{"compound": "Sc₃TiP₂", "space_group": "P6₃/mmc", "system": "6 GPa", "method": "PBEsol+DMFT", "largest lasting magnetic moment of any d shell in the paramagnetic regime [μB]": 0.403, "maximum equal-time d-shell moment [μB]": 1.780, "mass enhancement m*/m": 1.217}
{"compound": "Mn5B2", "space_group": "C2/c", "method": "PBEsol+DMFT", "largest lasting magnetic moment of any d shell in the paramagnetic regime [μB]": 2.226, "maximum equal-time d-shell moment [μB]": 2.865}
{"compound": "AuCuFe₂O₄", "space_group": "P6̄m2", "system": "+1.2% biaxial strain parallel to (0001)", "method": "PBEsol+DMFT", "largest lasting magnetic moment of any d shell in the paramagnetic regime [μB]": 4.752, "maximum equal-time d-shell moment [μB]": 4.775}
{"compound": "Mo₃Cu", "space_group": "Pm3̄n", "method": "PBEsol+DMFT", "largest lasting magnetic moment of any d shell in the paramagnetic regime [μB]": 0.129, "maximum equal-time d-shell moment [μB]": 1.771, "mass enhancement m*/m": 1.118}
{"compound": "TaRuP", "space_group": "Pnma", "method": "PBEsol+DMFT", "largest lasting magnetic moment of any d shell in the paramagnetic regime [μB]": 0.000, "maximum equal-time d-shell moment [μB]": 1.458, "mass enhancement m*/m": 1.054}
{"compound": "ZrNbCr₂Ge₂", "space_group": "P4mm", "method": "PBEsol+DMFT", "largest lasting magnetic moment of any d shell in the paramagnetic regime [μB]": 1.063, "maximum equal-time d-shell moment [μB]": 2.252, "mass enhancement m*/m": 1.841}
{"compound": "Fe₂Pd₂Ni₃", "space_group": "C2/m", "method": "PBEsol+DMFT", "largest lasting magnetic moment of any d shell in the paramagnetic regime [μB]": 2.591, "maximum equal-time d-shell moment [μB]": 2.797}
{"compound": "Ir2Co3", "space_group": "I4/mmm", "method": "PBEsol+DMFT", "largest lasting magnetic moment of any d shell in the paramagnetic regime [μB]": 1.110, "maximum equal-time d-shell moment [μB]": 1.703, "mass enhancement m*/m": 2.381}
{"compound": "NbPtAl", "space_group": "P6̄2m", "method": "PBEsol+DMFT", "largest lasting magnetic moment of any d shell in the paramagnetic regime [μB]": 0.166, "maximum equal-time d-shell moment [μB]": 1.755, "mass enhancement m*/m": 1.106}
{"compound": "MgFe₂O₃", "space_group": "C2/m", "method": "PBEsol+DMFT", "largest lasting magnetic moment of any d shell in the paramagnetic regime [μB]": 3.847, "maximum equal-time d-shell moment [μB]": 3.868}
{"compound": "Fe₈Ag", "space_group": "I4/mmm", "system": "-1.2% biaxial strain parallel to (001)", "method": "PBEsol+DMFT", "largest lasting magnetic moment of any d shell in the paramagnetic regime [μB]": 1.905, "maximum equal-time d-shell moment [μB]": 2.411}
{"compound": "Ru5NiSi6", "space_group": "C2/m", "system": "-1% uniaxial strain along [010]", "method": "PBEsol+DMFT", "largest lasting magnetic moment of any d shell in the paramagnetic regime [μB]": 0.129, "maximum equal-time d-shell moment [μB]": 1.403, "mass enhancement m*/m": 1.153}
{"compound": "Ru₂NiAl₂", "space_group": "I4mm", "system": "+2.4% uniaxial deformation along [001]", "method": "PBEsol+DMFT", "largest lasting magnetic moment of any d shell in the paramagnetic regime [μB]": 0.297, "maximum equal-time d-shell moment [μB]": 1.512, "mass enhancement m*/m": 1.373}
{"compound": "CoPtCu₅", "space_group": "R3m", "method": "PBEsol+DMFT", "largest lasting magnetic moment of any d shell in the paramagnetic regime [μB]": 1.251, "maximum equal-time d-shell moment [μB]": 1.781, "mass enhancement m*/m": 2.955}
{"compound": "Mn₃Ni₇", "space_group": "C2/m", "method": "PBEsol+DMFT", "remark": "not the ground state", "largest lasting magnetic moment of any d shell in the paramagnetic regime [μB]": 3.503, "maximum equal-time d-shell moment [μB]": 3.670}
{"compound": "Pd₇Au₂", "space_group": "P3̄1m", "method": "PBEsol+DMFT", "largest lasting magnetic moment of any d shell in the paramagnetic regime [μB]": 0.118, "maximum equal-time d-shell moment [μB]": 0.704, "mass enhancement m*/m": 1.221}
{"compound": "CoNi₂", "space_group": "C2/m", "method": "PBEsol+DMFT", "largest lasting magnetic moment of any d shell in the paramagnetic regime [μB]": 1.081, "maximum equal-time d-shell moment [μB]": 1.691, "mass enhancement m*/m": 2.488}
{"compound": "rutile MoO2", "space_group": "P42/mnm", "method": "PBEsol+DMFT", "remark": "doubtful: the cells may differ in a second way, such as a distortion that only some of them made, so their differences needn't come from the stated change", "largest lasting magnetic moment of any d shell in the paramagnetic regime [μB]": 1.637, "maximum equal-time d-shell moment [μB]": 2.125}
{"compound": "Ir₂CoAl₄", "space_group": "P4/mmm", "system": "constrained to the Cu₂CoAl₄ lattice", "method": "PBEsol+DMFT", "largest lasting magnetic moment of any d shell in the paramagnetic regime [μB]": 0.286, "maximum equal-time d-shell moment [μB]": 1.359, "mass enhancement m*/m": 1.276}
{"compound": "Cr3Si-type Nb₃Si", "system": "+2.4% biaxial strain parallel to (111)", "method": "PBEsol+DMFT", "largest lasting magnetic moment of any d shell in the paramagnetic regime [μB]": 0.153, "maximum equal-time d-shell moment [μB]": 1.730, "mass enhancement m*/m": 1.114}
{"compound": "Nb₃Se", "space_group": "Pm3̄n", "method": "PBEsol+DMFT", "largest lasting magnetic moment of any d shell in the paramagnetic regime [μB]": 0.075, "maximum equal-time d-shell moment [μB]": 1.722, "mass enhancement m*/m": 1.088}
{"compound": "Mn₂Ru₅RhGa₄", "space_group": "Cm", "system": "+1% biaxial strain parallel to (010)", "method": "PBEsol+DMFT", "remark": "not the ground state", "largest lasting magnetic moment of any d shell in the paramagnetic regime [μB]": 3.048, "maximum equal-time d-shell moment [μB]": 3.334}
{"compound": "FeCoSi", "space_group": "Pnma", "method": "PBEsol+DMFT", "largest lasting magnetic moment of any d shell in the paramagnetic regime [μB]": 0.776, "maximum equal-time d-shell moment [μB]": 1.852, "mass enhancement m*/m": 1.797}
{"compound": "Ni₆FeIr", "space_group": "P3̄m1", "method": "PBEsol+DMFT", "largest lasting magnetic moment of any d shell in the paramagnetic regime [μB]": 2.701, "maximum equal-time d-shell moment [μB]": 2.873}
{"compound": "MoCoGaC", "space_group": "P63mc", "method": "PBEsol+DMFT", "largest lasting magnetic moment of any d shell in the paramagnetic regime [μB]": 0.046, "maximum equal-time d-shell moment [μB]": 1.729, "mass enhancement m*/m": 1.170}
{"compound": "Mn₂InAl", "space_group": "P4/mmm", "method": "PBEsol+DMFT", "largest lasting magnetic moment of any d shell in the paramagnetic regime [μB]": 2.669, "maximum equal-time d-shell moment [μB]": 3.036}
{"compound": "Au2Co2TeO6", "space_group": "C2/m", "system": "+4.5% biaxial strain in the (010) plane", "method": "PBEsol+DMFT", "largest lasting magnetic moment of any d shell in the paramagnetic regime [μB]": 2.882, "maximum equal-time d-shell moment [μB]": 2.905}
{"compound": "TaTi", "space_group": "P4/nmm", "system": "-3% biaxial strain parallel to (100)", "method": "PBEsol+DMFT", "largest lasting magnetic moment of any d shell in the paramagnetic regime [μB]": 0.313, "maximum equal-time d-shell moment [μB]": 1.662, "mass enhancement m*/m": 1.174}
{"compound": "beta-FeB", "space_group": "Pnma", "method": "PBEsol+DMFT", "largest lasting magnetic moment of any d shell in the paramagnetic regime [μB]": 0.823, "maximum equal-time d-shell moment [μB]": 1.856, "mass enhancement m*/m": 2.206}
{"compound": "NiAl2Se4", "space_group": "C2/m", "method": "PBEsol+DMFT", "remark": "not the ground state", "largest lasting magnetic moment of any d shell in the paramagnetic regime [μB]": 0.639, "maximum equal-time d-shell moment [μB]": 1.140, "mass enhancement m*/m": 1.986}
{"compound": "RbKMoCl₄Br₂", "space_group": "C2", "system": "-2.4% uniaxial deformation along [001]", "method": "PBEsol+DMFT", "largest lasting magnetic moment of any d shell in the paramagnetic regime [μB]": 1.868, "maximum equal-time d-shell moment [μB]": 2.284}
{"compound": "Co₈NiAg", "space_group": "P3m1", "method": "PBEsol+DMFT", "largest lasting magnetic moment of any d shell in the paramagnetic regime [μB]": 0.887, "maximum equal-time d-shell moment [μB]": 1.647, "mass enhancement m*/m": 2.215}